Simulation summary

- hydroxylated (111) face of MgO with fluorine in place of 1.1 of the original 13.1 bridge-bonded OH groups per square nanometer, 0.92 nm² cell: r2SCAN+rVV10 (remark: from a provisional projection) mean F-Mg ICOHP (added F bonded to 3 Mg) -1.26 eV, mean F-Mg bond order ICOBI (added F bonded to 3 Mg) 0.10